DFT-PBEsol run on PtIrRuTi (Pmmm) finished: bulk resistivity at room temperature = 15 uOhm cm
DFT-PBEsol run on Na2Fe2OSe2 (I4/mmm) (remark: without LO-TO splitting) finished: maximum zone-center phonon frequency (no LO-TO splitting) = 460 cm-1
DFT-PBEsol run on aluminum orthoniobate (I-4m2) (remark: without LO-TO splitting) finished: maximum zone-center phonon frequency (no LO-TO splitting) = 700 cm-1
DFT-HSE06 run on SnCdCu2STe3 (Cm), pressure: 1 GPa finished: computed direct band gap = 0.823 eV
DFT-HSE06 run on GaAlIn2N3Sb (Cm) (remark: doubtful) finished: density of states N(E) averaged over approximately EF ± 0.2 eV = 0.161 states/eV per atom
DFT-PBEsol run on L12 Ir3Ti (Pm-3m), pressure: 20 GPa finished: density of states N(E) averaged over approximately EF ± 0.2 eV = 0.605 states/eV per atom, mean magnitude of the group velocity on the Fermi surface = 5.315 10⁵ m/s
DFT-r2SCAN run on Cu5Ag (P4/mmm), pressure: 20 GPa finished: volume = 11 A^3/atom
PET-OMat-S (machine-learned potential) run on Ag10CoNi (I4/mmm) finished: volume = 17 A^3/atom
DFT-r2SCAN run on ZrZn6O8 (Fm-3m) finished: computed direct band gap = 1.850 eV
DFT-PBEsol run on MoNbTiSi5 (P4/mmm) (remark: without LO-TO splitting) finished: maximum zone-center phonon frequency (no LO-TO splitting) = 350 cm-1
DFT-r2SCAN run on CaInI3 (Cmcm) finished: mass density = 4.421 g/cm³, average nearest-neighbour interatomic distance = 3.184 Å, lattice parameter a = 4.561 Å, b lattice parameter = 15.11 Å, c = 11.68 Å, mean interatomic distance between iodine and its 2 nearest neighbouring atoms = 3.137 Å
DFT-r2SCAN run on CuPd2Fe (P4/mmm), uniaxial strain ∥ [001]: -0.75% finished: lowest Γ-point phonon frequency excluding acoustic modes (imaginary reported as negative) = 105.1 cm-1